First-principles data

We ran r²SCAN on the (100) surface plane of beta-SiC (top layer C, then Si, from the bulk band edges) and found that its electron affinity is 4.13 eV. When SiC (3C, F-43m) is measured, the electron affinity is 4 eV. We ran r²SCAN on the (100) surface plane of GaTaF6 (Fm-3m) (top layer F, then GaTaF4, from the bulk band edges) and found that its electron affinity is 3.30 eV. We ran HSE on the (11-20) surface plane of Bi3ScO6 (R-3) (top layer Bi, then O, from the bulk band edges) and found that its electron affinity is 1.82 eV. We ran HSE on the (102) surface plane of Cu2CdSiSe4 (I-42m) (top layer Se, then Cu2CdSiSe2, from the bulk band edges) and found that its electron affinity is 4.31 eV. We ran HSE on the (001) surface of Ca4FeN4 (Ibca) (ending in N over 2 Ca, from the bulk band edges) and found that its electron affinity is 2.58 eV. We ran r²SCAN on the (10-11) surface plane of CaMg3(CO3)4 (R32) (top layer O, then O and C, from the bulk band edges) and found that its electron affinity is 1.35 eV. When the (001) surface plane of SiTe2 (I-42d) (top layer Si, then 2 Te, from the bulk band edges) is calculated with HSE, the electron affinity is 4.33 eV. We ran r²SCAN on the (101) surface plane of barite-type PbSO4 (top layer Pb, then 2 O, from the bulk band edges) and found that its electron affinity is 1.96 eV. We ran r²SCAN on the (001) surface plane of YAl7N8 (Cm) (top layer Al2N, then N, from the bulk band edges) and found that its electron affinity is 2.41 eV. We ran HSE on the (010) surface plane of La2AgP2O (C2/m) (top layer La2AgP2O, then La2AgP2O, from the bulk band edges) and found that its electron affinity is 2.98 eV. We ran HSE on the (001) surface plane of Ag2Al2TeS3 (C2) (top layer S, then Al, from the bulk band edges) and found that its electron affinity is 4.06 eV. When the (100) surface plane of BaSi2O5 (C2/c) (top layer a half layer of O, then a half layer of SiO, a half layer of SiO, a half layer of O and O, from the bulk band edges) is calculated with r²SCAN, the electron affinity is 2.24 eV. We ran HSE on the (001) surface plane of K2PdS2 (Immm) (top layer K, then PdS2, from the bulk band edges) and found that its electron affinity is 0.78 eV. We ran HSE on the (100) surface plane of ZnB3O4(OH)3 (P2_1/c) (top layer O, then BH, from the bulk band edges) and found that its electron affinity is 1.98 eV. When the (001) surface plane of C2H6CdO6 (P2_1/c) (top layer HO, then a half layer of H, H and CO, from the bulk band edges) is calculated with r2SCAN+rVV10, the electron affinity is 1.99 eV. We ran r2SCAN+rVV10 on the (110) surface plane of Ag3CuIn4Te8 (P-4) (top layer Te, then Ag2In2Te2, from the bulk band edges) and found that its electron affinity is 4.57 eV.